B2 PdIn; PBEsol; volume: 17.1 Å³/atom
VSi [#65]; r2SCAN; volume: 12.7 Å³/atom
ZnSnO₂ [#99]; LDA; volume: 16.1 Å³/atom
TeMoO6 [I4/m]; PBEsol; volume: 13.1 Å³/atom
Fe₇O₈ [#166], under uniaxial strain of -4.5% in the [0001] direction; PET-OMat-S (machine-learned potential); volume: 10.8 Å³/atom
Tl₂MnCoI₆ [#164]; PBE; volume: 37.4 Å³/atom
Sn₂PbSi₂ [#160]; PBEsol; volume: 29.5 Å³/atom
NbWMo₂Si₈ [#119]; AM05; volume: 13.5 Å³/atom
ZrSi₃O₈ [#115], at p = 6 GPa; PBE; volume: 19.3 Å³/atom
Hf₂WTi₂C₅ [#160], under uniaxial strain of +1.5% in the [1-100] direction; MACE-MPA-0 (machine-learned potential); volume: 11.3 Å³/atom
MgHg3Ge2Se8 [C2]; PET-OMat-S (machine-learned potential); volume: 28.0 Å³/atom
Rb4GeS4 [P-43m], -1.5% biaxial strain in the (001) plane; PBEsol; volume: 30.7 Å³/atom
MgSe [#186]; PBE; volume: 26.9 Å³/atom
LiNa₂CuSe₂ [#187], biaxially strained by +1% in the (0001) plane; r2SCAN; volume: 20.1 Å³/atom
CsCdF₂I [#47]; PET-MAD-S 1.6 (machine-learned potential); volume: 26.6 Å³/atom
NaLaHfTiO₆ [#216]; LAK; volume: 12.8 Å³/atom